| Compound | Symmetry | Method | Result |
|---|---|---|---|
| Cl<sub>6</sub>CsLiTi | P312 | r2SCAN+rVV10 | EFG V<sub>zz</sub> (Cs) -7.98 ×10²¹ V/m²; electric field gradient asymmetry η at the cesium nucleus 0.00; Cs quadrupolar coupling constant C<sub>Q</sub> (absolute value) 0.662 MHz; highest nuclear quadrupole resonance frequency of cesium 0.142 MHz; EFG V<sub>zz</sub> (Li) 0.00 ×10²¹ V/m²; EFG V<sub>zz</sub> (Ti) -0.25 ×10²¹ V/m² |
| AlCuSr<sub>2</sub>Zn<sub>6</sub> | R-3m | r²SCAN | optical dielectric constant (real part, 633 nm) -8.9; imaginary dielectric function ε<sub>2</sub>(633 nm) 24 |
| Al<sub>9</sub>Ir<sub>2</sub>Sr | P6/mmm | r²SCAN | optical dielectric constant (real part, 633 nm) 20; imaginary dielectric function ε<sub>2</sub>(633 nm) 28 |
| Sc(OH)I<sub>2</sub>·5H<sub>2</sub>O | P-1 | r2SCAN+rVV10 | heat of formation -1.29 eV per atom |
| C<sub>10</sub>H<sub>10</sub>N<sub>2</sub>O<sub>2</sub>S | Cc | r2SCAN+rVV10 | C 2p electron count per atom (filled states) 2.6; occupied C 2p band center relative to the valence band maximum -5.20 eV; H 1s electron count per atom (filled states) 0.6; occupied H 1s band center relative to the valence band maximum -5.85 eV; O 2p electron count per atom (filled states) 4.3; occupied O 2p band center relative to the valence band maximum -4.26 eV |
| Bi<sub>2</sub>InLiRb<sub>2</sub> | Ibam | r2SCAN+rVV10 | Rb 4p electron count per atom (filled states) 6.0; occupied Rb 4p band center relative to the valence band maximum -12.30 eV; In 5s electron count per atom (filled states) 1.2; occupied In 5s band center relative to the valence band maximum -5.42 eV; In 5p electron count per atom (filled states) 1.9; Bi 6s electron count per atom (filled states) 1.7 |
| ordered Ba<sub>0.5</sub>Sr<sub>0.5</sub>CuO<sub>2</sub> | Amm2 | r²SCAN | hole mass along the a-axis 0.31 m_0; c-axis hole mass m<sub>h</sub>,c 11 m_0; hole eff. mass (b direction) 43 m_0 |
| C<sub>14</sub>H<sub>18</sub>CoN<sub>12</sub>O<sub>8</sub> | P-1 | r2SCAN+rVV10 | average QTAIM atomic volume of Co 9.0 Å³; average QTAIM atomic volume of C 8.1 Å³; average QTAIM atomic volume of O 17.4 Å³; average QTAIM atomic volume of N 13.2 Å³; average QTAIM atomic volume of H 4.0 Å³ |